Calculated properties

With DFT (r2SCAN), we obtain for CaB2H8 in C2, monoclinic (metal: Ca) an onset voltage of reduction relative to calcium of 0.72 V, a theoretical Ca capacity of the first reduction plateau of 1665 mAh/g, an oxidative stability limit versus calcium of 1.77 V and a specific capacity for calcium removal in the first oxidation step of 640 mAh/g.